HCOOH(a) → HCO(a) + OH(a) on Rh(111) precovered with 9.9 × 10¹⁴ CO/cm², 1.01 nm² cell by RPBE//rev-vdW-DF2 (remark: the barrier may be too high, as the path starts above the reactants' lowest state) → reverse E_a relative to isolated adsorbed products 0.62 eV, transition-state level on the energy profile, with the gas-phase reactant as zero 2.19 eV